{"compound": "InGa3P2Sb2", "space_group": "P-4m2", "system": "Si substituting for Ga (next to 4 Sb), 1 in 12", "method": "r²SCAN+SOC", "remark": "doubtful", "substitution energy [eV]": 1.41}
{"compound": "orthorhombic indium aluminum nitride InAl6N7", "space_group": "Imm2", "method": "SevenNet-0 (machine-learned potential)", "formation energy [eV per atom]": -1.20}
{"compound": "tetragonal Pb4ZnCdSn2Te8", "space_group": "I4/mmm", "method": "PET-OMat-S (machine-learned potential)", "remark": "doubtful: the cell and its end members may not have kept one structure", "energy of mixing from Pb2CdSnTe4 and Pb2ZnSnTe4 in the P4/mmm structure [meV/atom]": -3.633}
{"compound": "rhombohedral intermetallic Fe3Ir(0001) surface", "space_group": "R-3m", "system": "3.4 Å slab", "method": "DFT (r2SCAN)", "net magnetic moment [μB per atom]": 2.38}